Calculated properties

crystal & space group & system & functional & remark & result \\
\hline
clean Pd(111) & - & surface Pd atom (bonded to 9 Pd, and to Si of the adsorbate; level with the adsorbate-free surface's top heavy atom) beside reacted SiH4 (split into SiH (on Pd) and 3 × H (on Pd)), at a coverage of 0.95/nm² & RPBE ΔSCF on r2SCAN+rVV10 geometries & its lab check passed, but had no case like this; other products may be lower & BE(Pd 3d5/2) relative to the Fermi edge with single-line experimental calibration 335.84 eV; Pd 3d5/2 CLS relative to the substrate component 0.75 eV \\
protolytic ligand substitution of IrCl3(g) with (CH3)3CNH2(g) that produces Ir((CH3)3CNH)Cl2(g) and releases HCl(g) & - & - & transition-state theory with Eckart tunneling on PBE0-D3(BJ)//ωB97X-D3(BJ) & the same calculation in ωB97M-V missed its lab check on rates; needs a change of spin, so may be far slower; overstated, as the saddle lies below the reactants; the pair may be trapped as a complex; strong spin-orbit coupling is left out & decadic logarithm of the infinite-pressure rate coefficient in cm³ s⁻¹ molecule⁻¹ for the triplet route at 100 °C -12.8; decadic logarithm of the infinite-pressure rate coefficient in cm³ s⁻¹ molecule⁻¹ for the triplet route at 200 °C -13.3; decadic logarithm of the infinite-pressure rate coefficient in cm³ s⁻¹ molecule⁻¹ for the triplet route at 300 °C -13.6; decadic logarithm of the infinite-pressure rate coefficient in cm³ s⁻¹ molecule⁻¹ for the triplet route at 400 °C -13.8 \\
cubic Y2O3 & Ia-3 & Ge on Y's site, on the Y site with 6 O neighbours at a mean 2.28 Å, net spin 1 μB at charge 0 and 0 μB at charge -1 & DFT-HSE06 & one charge is never the lowest (negative U); one vibration describes it poorly; such barriers missed their lab check, and real ones can be far lower & height of the crossing point above the initial-state minimum in the configuration coordinate diagram, electron capture at q = 0 0.40 eV; activation barrier for capture of an electron at charge 0, Marcus model 0.20 eV \\
Nb ad-cluster of 3 atoms on a freestanding MoS2 sheet one layer thick, lacking one in 16 of its top S atoms & - & most favorable stacked or standing-up configuration & r2SCAN+rVV10 & - & shortest Nb-Nb internuclear distance in the cluster 2.15 Å; d_min to surface S 2.44 Å; overall charge state of the cluster from Bader charge analysis 1.42 e; net Hirshfeld spin moment of the cluster 0.9 μ_B; cluster/support interaction energy with the isolated cluster kept at its adsorbed geometry (positive for attraction) 7.12 eV \\
O DB back-bonded to one Si near SiO2/Si(001), structure model 3 & - & 5.3 Å into the amorphous SiO2 from interface 1, total charge 0, reaction: O-H + H′2 → O-H′ + HH′ & r2SCAN+rVV10 & one path at one site in one model; the same calculation in HSE06 missed its lab check & E_rel of the initial state (ref. charge-neutral passivated site alone and free H2) 0.04 eV; energy of the transition state with respect to a lone neutral passivated site and a free H2 molecule 2.78 eV \\
Mo & Im-3m & Cr on Mo's site at the ⟨100⟩ edge dislocation, Burgers vector ⟨100⟩, line along ⟨011⟩, glide plane (011), one defect per 8.9 Å of line & RPBE on PBEsol geometries & the same calculation in r2SCAN missed its lab check in other metals & dislocation binding energy E_b (E_b > 0 means attraction) 0.99 eV \\
Na-substituted perovskite KTaO3 (4 Na on K sites per 8 formula units) & - & one quasi-random cell, stress-free, space group Pmmm, pseudocubic axes a ≤ b ≤ c & DFT (LDA) & not checked against measurements; functionals give different space groups; the soft mode is very sensitive to the pseudopotentials; includes local shifts around the defects & ionic polarization calculated from formal charges 0.0 μC/cm² \\
cubic Ag & Fm-3m & free-standing 1.19 nm thick (111) film, slab of 5 atomic layers, ordered H adlayer (6.9 atoms/nm²) on the top surface, 300 K, transport along [10-1] & DFT-r2SCAN & not checked against measurements; the adsorbed layer is unstable against desorbing as molecules & ballistic-limit G/W (chemical potential shift Δμ = -0.2 eV) 9.16 G₀/nm; ballistic-limit G/W (chemical potential shift Δμ = -0.1 eV) 8.64 G₀/nm; ballistic-limit G/W (chemical potential shift Δμ = +0.1 eV) 8.61 G₀/nm; ballistic-limit G/W (chemical potential shift Δμ = +0.2 eV) 8.79 G₀/nm \\
clean, OH-free siloxane surface of α-quartz SiO2(0001) & - & reaction AlMe3 → AlMe2* + Me* (dissociative adsorption), in-plane supercell area of 1.44 nm² & HSE06-D3(BJ)//r2SCAN+rVV10 & r2SCAN+rVV10 missed its lab check on barriers; may be largely strain & E_a (from the adsorbed state) 2.16 eV; TS energy relative to isolated reactants 1.54 eV; effective barrier (largest climb from any state to a later one along the reaction path) 2.16 eV \\
reaction Co(Me-amd)2(g) + 8 N2O(g) → Co(s) + 4 CO2(g) + 4 HCN(g) + 7 H2(g) + 8 N2(g) & - & Me-amd: N,N'-dimethylacetamidinate & RPBE//rev-vdW-DF2 & this method missed its lab check, putting depositions too far uphill & reaction energy (electronic) -13.41 eV; ΔG_rxn (200 °C, each gas at 1 bar) -24.52 eV; ΔG_rxn (300 °C, each gas at 1 bar) -26.41 eV; ΔG_rxn (400 °C, each gas at 1 bar) -28.32 eV \\
gas-phase abstraction reaction of RhCl(CO)2 with GeH3 to give Rh(CO)2 and GeH3Cl & - & - & r2SCAN-D4//ωB97X-D3(BJ) & the same calculation in ωB97M-V missed its lab check on activation energies; the saddle lies below the separated products & 298 K activation enthalpy for the doublet channel measured from the separated-reactant asymptote -85.0 kJ/mol \\
cubic BAs & F-43m & Cd on B's site at the B core of the 90° Shockley partial, Burgers vector 1/6⟨112⟩, line along ⟨110⟩, glide plane (111), core structure: glide set, with the double-period reconstruction, one defect per 13.5 Å of line & DFT-r2SCAN & - & nearest-neighbor distance of Cd at the dislocation core, charge state 0 2.43 Å; Löwdin charge on Cd at the dislocation core in charge state 0 1.32 e; local magnetic moment of Cd at the dislocation core, charge state 0 (Hirshfeld partitioning) 0.09 μ_B; distance of the lowest-energy site from the dislocation core centre, charge state 0 2.6 Å; percentage excess in Voronoi volume, in the pristine core, at its preferred site in charge state 0 7.9 % \\
bare (0001)-oriented β-Si3N4 surface & - & N atom (bonded to 2 C and Si) of intact adsorbed SiH(NMe2)3, at a coverage of 0.67/nm² & r2SCAN+rVV10 & the surface is metastable, as it has a lower form; at best metastable, as a reacted form is lower & d_min(N–C) 1.45 Å; max. N-C bond distance 1.46 Å; length of the N–Si bond 1.74 Å; vertical distance above the highest heavy atom of the adsorbate-free surface 3.8 Å \\
gaseous SeH(NiPr2)⁻ & - & doublet, in loosely held pieces, anion of: (diisopropylamido)hydridoselenium & ωB97X-D3(BJ) & - & zero-point energy 5.409 eV \\
C replacing O, plus added F, near the interface of an amorphous Al2O3 layer on amorphous InGaZnO4 & - & at a depth of 2.8 Å in amorphous InGaZnO4 from interface 1 & HISS & one site in one model; includes a wider rearrangement of the stack; an unsure charge correction; not checked against measurements & energy change on passivation, atoms exchanged with F2 molecules, Fermi level at midgap of amorphous InGaZnO4 (negative if exothermic) -2.19 eV; energy change on passivation from HF, evolving 1/2 H2, with the Fermi level at midgap of amorphous InGaZnO4 (exothermic < 0) 0.85 eV \\
bixbyite In2O3 & - & point defect Zn_In, 6-coordinate In site, mean In–O bond length 2.19 Å, spin-only moments 2 μB (charge +1) and 1 μB (charge 0) & HISS & the same atoms are lower as another defect; the host also self-traps holes; such values missed their lab check & vertical hole photoionization energy of the defect in charge state +1 2.37 eV \\
coordination of the H2PO4⁻ anion to [Pb(H2PO4)(H2O)4]⁺ in water to yield neutral [Pb(H2PO4)2(H2O)3] and release one H2O & - & ligand, in any protonation state: phosphate & LC-ωPBE-D3(BJ)/SMD//B3LYP-D4 with no outer waters & the same calculation in ωB97M-V/SMD missed its lab check; the method's mean absolute error on like measurements is 10.4 log units & log K for binding at 25 °C 7.6 \\
gaseous Co(py) & - & name: (pyridine)cobalt & ωB97M-V//ωB97X-D3(BJ) & not checked against measurements & adiabatic ionization energy 5.44 eV \\
arsenic dangling bond with two Ga and one In back-bond neighbors near the interface between Al2O3 and In0.5Ga0.5As(110) & - & 1.1 Å into the In0.5Ga0.5As from interface 2, the lower (110) face of In0.5Ga0.5As against Al2O3, total charge 0, reaction: As-H + H2O → As-OH + H2 & RPBE & one path at one site in one model; an end point may not be fully relaxed; the path dips below its start; not checked against measurements & energy difference between final and initial states, E_f − E_i 0.92 eV \\
bare SnO2(110) in the rutile structure & - & ordered monolayer of the phosphonic acid C4H11O3P (R-PO(OH)2 → RPO3H* + H*, R = butyl, H* on a surface anion), molecular coverage 2.33 nm⁻², 1 per periodic cell & optB88-vdW on rev-vdW-DF2 geometries & not checked against measurements; sensitive to the slab's thickness; protons moved, so the layer isn't quite the equation's product & reaction energy per molecule relative to the uncoated surface and gas-phase molecules (negative = favorable) -4.23 eV \\
rhombohedral LaAlO3 & R-3c & Hf on Al's site next to interstitial H, in its lowest form at each charge & DD-r2SCAN & not checked against measurements & (+1/0) defect level above the top of the valence band 2.41 eV \\
amorphous Al3O3N & - & reaction Al-O + NH3 → Al-NH2 + H-O of one molecule with one Al-O bond, at one 1.77 Å bond picked as typical, with the attacked Al bonded to 3 O and 1 N, and the leaving O to 3 Al at angles of 112° and 114° to the bond & transition-state theory on r2SCAN+rVV10 & not checked against measurements; a learned potential made the glass; other bonds change too; may be several orders of magnitude too high; the search is unsure in glasses with a metal; the attacked bond doesn't fully break; a higher saddle may lie on the way; no tunnelling or back reaction & log10 of the rate in s⁻¹, normalized per bond, at the equilibrium gas loading for 1 bar and 25 °C -51.3 \\
the gas-phase ligand exchange Ni(CH2CHCH2)Cp + SiCl4 → NiCpCl + SiCl3CH2CHCH2 & - & - & ωB97X-D3(BJ) & - & reaction entropy ΔS_r (298 K, 1 bar) 45.7 J/(mol K); vibrational zero-point term in Δ_rH -2.0 kJ/mol \\
exchange reaction TiF4(g) + Ga(CH3)3(g) → Ti(CH3)F3(g) + Ga(CH3)2F(g) & - & - & PW6B95-D3(BJ) on a saddle from the learned potential OrbMol-v2 & not checked against measurements; DFT didn't confirm this saddle & saddle-point electronic energy relative to the reactant asymptote on the singlet PES (step 2 of 2) -5.8 kJ/mol \\
O vacancy near the interface of the (001) face of monoclinic HfO2 on amorphous SiO2 & - & 6.0 Å into the amorphous SiO2 from interface 1, total charge 0, reaction: Si-Si + HCl → Si-Cl + H-Si & DFT-r2SCAN & one path at one site in one model; the reactants have a lower arrangement; only H's modes are counted; not checked against measurements & zero-point energy contribution to the forward reaction barrier for hydrogen (¹H) -0.075 eV; ΔE_ZPE‡ (forward, D) -0.053 eV; ΔZPE of the reverse barrier with hydrogen -0.105 eV; zero-point shift of the backward barrier, ²H -0.075 eV; zero-point vibrational energy (ZPVE) correction to the energy of reaction, with H 0.030 eV; ZPE correction to the reaction energy (D) 0.021 eV \\
solute In at the Mo(110)/bcc-Ta(110) CSL heterointerface & - & most compressed Mo site, 0.63 nm² per solute atom, 9:8 surface-cell supercell match, 19.5° in-plane twist, strain of 1.1% and 1.1% applied to Ta & DFT-r2SCAN & not checked against measurements; an idealized interface, with no sites tried inside the Ta; an atom of the conductor has entered the other material & solute binding energy relative to a substitutional site in bulk Mo, negative if bound 0.14 eV \\
reaction Ru(EtCp)(dmpd)* + O* → Ru(cyclo[C(CH2CH3)CCHCHCH])(dmpd)* + OH* on Ru(10-15) & - & dmpd: 2,4-dimethylpentadienyl & rev-vdW-DF2 & the barrier may be far too high, as the path may not begin at the reactant's lowest pose & ZPVE correction to the forward barrier height -0.23 eV \\
amorphous oxide with a metal composition of In:Ga:Zn = 1:4:1 & - & Ga atom (bonded to 5 O; to 4 O without the defect; 1.63 Å from the defect) at an O vacancy (charge +2; the missing O was bonded to 2 Ga and 1 Zn; nearest metals Ga at 1.6 Å, Ga at 2.4 Å, Zn at 2.7 Å, Ga at 3.0 Å and Ga at 3.5 Å) & HSE06 on r2SCAN geometries & such values missed their lab check; a learned potential made the glass; includes a lasting rearrangement of the glass & C_Q(⁷¹Ga) 9.5 MHz \\
N vacancy near the amorphous Al2O3/amorphous Si3N4 interface & - & 1.8 Å from interface 2 in a-Si3N4, coordinated by 3 Si & DFT-HSE06 & one site in one model; a metastable level; this method missed its lab check & (+3/+2) charge transition level above the a-Si3N4 VBM 1.31 eV; E_CBM(a-Si3N4) − ε(+3/+2) 3.13 eV; (+3/+2) charge transition level above the a-Al2O3 VBM 3.45 eV; E_CBM(a-Al2O3) − ε(+3/+2) 1.99 eV \\
initially bare amorphous HfO2, then modified (O replaced by 2 Br: 0.8 per nm²) & - & recoil ejection of HfBr from the surface, kick along the outward normal to the group HfBr as a whole with ligands that it shared with its neighbours, which has 5 Hf-O and 1 Br-Hf bonds to the surface and whose Hf lies 1.65 Å below the highest atom, 1.19 nm² cell at 0 K & RPBE on r2SCAN geometries & not checked against measurements; a learned potential made the glass & ΔE for removal of neutral HfBr to infinity (all atoms frozen) 18.13 eV \\
AuAl2 & Fm-3m & free-standing 2.9 nm thick (100) film, 19 atomic layers, both faces Al-terminated & PBEsol on rescaled r2SCAN geometries & not checked against measurements & formation energy per atom relative to the bulk compound at 0 K (chemical potential of excess atoms taken from aluminum metal) 0.127 eV per atom; surface energy per nominal area at 0 K (excess atoms referenced to Al metal) 1.64 J m⁻² \\
a-InGaZnO4 obtained at a quenching rate of 3 K ps⁻¹ & - & O atom (bonded to 1 In, 1 Ga and 2 Zn; 3.03 Å from the defect) at an O vacancy with one H 2.2 Å away (charge -1; as H on metal; the missing O was bonded to 2 Ga and 1 Zn; the metals nearest to the vacant site are Ga at 1.6 Å, Ga at 1.6 Å, Zn at 2.1 Å, Ga at 3.2 Å and Zn at 3.4 Å) & DFT-r2SCAN & such values missed their lab check; a learned potential made the glass; metals trap two of the electrons, and in HSE06 such forms are almost never as stable as charge +1 & ¹⁷O quadrupole coupling constant (C_Q) 2.29 MHz; EFG asymmetry parameter η 0.59 \\